{"formula": "C (0001) surface", "sg": "P6_3/mmc, no. 194", "case": "graphitic structure, 20.0 Å slab, relaxed in the 1×1 cell, cut between atomic planes 3.33 Å apart, for the outermost C atom", "xc": "r²SCAN+rVV10", "Bader charge [e]": 0.00}
{"formula": "Pt2Si (001) surface", "sg": "I4/mmm, no. 139", "case": "uppermost Si in a slab model cut with steps, 17.9 Å thick, lateral cell dimensions 5.58 by 5.58 Å", "xc": "r²SCAN", "Bader charge [e]": 1.37, "shortest Si-Pt distance [Å]": 2.332}